DFT results

crystal, symmetry, theory, remark, bulk modulus B0 [GPa]
SnGePt2O8, Immm, SevenNet-0 (machine-learned potential), -, 171
Sc4TiO4Se4, C2/m, DFT-PBEsol, -, 88
ZrHfBa2F12, "C222, No. 21", DFT-PBEsol, -, 76
NiMnS4, "Imma, No. 74", PET-OMat-S (machine-learned potential), not the ground state, 42